| Formula | Symmetry | System | Theory | Remark | Result | experiment |
|---|---|---|---|---|---|---|
| SrRbCl3 | Pnma, #62 | - | PET-OMat-S (machine-learned potential) | without LO-TO splitting | highest phonon wavenumber at q = 0 (without LO–TO splitting) 224 cm^-1 | - |
| SnCs2Br4I2 | I4/mmm, #139 | (1 0 0) surface, 7.9 Å slab | AM05 | doubtful: it includes the strain energy of another functional's geometry | surface energy σ 0.06 J/m^2 | - |
| Te4Bi3AsCl4 | Cm, #8 | - | rVV10 | - | hole conductivity effective mass (directional harmonic mean) 0.583 mₑ; ΔE_mix vs. P63mc TeAsCl and P63mc TeBiCl 7.294 meV per atom | - |
| TiHfN | P3m1, #156 | carbon incorporated on the nitrogen sublattice, 1/9 substitution | AM05 | doubtful: it includes the strain energy of another functional's geometry | substitutional energy 1.98 eV | - |
| LaCa2SbO6 | P21/c, #14 | (0 0 1) surface, 16.5 Å slab | HISS+SOC | doubtful: the cells may differ in a second way, such as a distortion that only some of them made, so their differences needn't come from the stated change | computed minimum direct band gap 5.099 eV | - |
| delafossite CuYO2 | R-3m, #166 | - | GW (G0W0@r2SCAN) | - | computed largest Eg near the Fermi energy 3.646 eV; computed HOMO-LUMO energy gap ΔEHL 3.646 eV | CuYO2 (phase not stated): optical gap = 3.5 eV |
| Pd5In6 | C2/m | neutral In vacancy (12-fold site), 33-atom cell | DFT-PBEsol | - | D(E) averaged from about 0.4 eV below to about 0.4 eV above EF 0.379 states/eV per atom | - |
| Bi2SrO4 | R-3m, #166 | 2D form, 1 layer thick | SevenNet-l3i5+D3(BJ) (machine-learned potential) | - | cleavage energy 0.39 J/m^2 | - |
| Pb5SSe2Te2 | Imm2, #44 | (1 0 0) surface, 8.8 Å slab | DFT-r2SCAN | - | surface energy σ 0.27 J/m^2 | - |
| NiHfGe2 | Pmn21, #31 | (1 0 0) surface, 5.8 Å slab | DFT-r2SCAN | - | surface energy σ 1.38 J/m^2 | - |
| BiSb3Te6 | Imm2, #44 | (1 0 0) surface, 8.7 Å slab | DFT-HSE06 | doubtful | D(E) averaged from about 0.2 eV below to about 0.2 eV above EF 0.267 states/eV per atom | - |
| In2Au4Sb | P21/m, #11 | neutral gold vacancy (8-fold site), 28 atoms per supercell | DFT-r2SCAN | - | D(E) averaged from about 0.4 eV below to about 0.4 eV above EF 0.387 states/eV per atom | - |
| double perovskite NbLuSr2O6 | - | neutral lutetium vacancy, 40 atoms per supercell | MS0 | - | cell spin magnetic moment 3 Bohr magnetons; largest single-site spin moment (m_max) 0.462 Bohr magnetons | - |
| ZnCdSiO4 | Cm, #8 | - | DFT-HSE06 | - | computed largest Eg near the Fermi energy 3.123 eV; computed HOMO-LUMO energy gap ΔEHL 3.123 eV | - |
| Be2CuGaSe4 | I-42m | Co substituting for Cu, 1 in 4 | DFT (LDA) | - | cell spin magnetic moment 2.002 Bohr magnetons; largest single-site spin moment (m_max) 1.673 Bohr magnetons | - |
| BiAlNi2Ti2 | I-42d, #122 | (1 1 0) surface, 6.2 Å slab | DFT (LDA) | - | work function Φ 4.35 eV | - |